DFT results

compound	symmetry	theory	minimum optical phonon frequency ω_min at the Γ point (imaginary modes negative) [1/cm]
GaTaO₂	R3̄m	MACE-MPA-0 (machine-learned potential)	55.52
Ge2Se5	C2/m	PET-OMat-S (machine-learned potential)	-40.31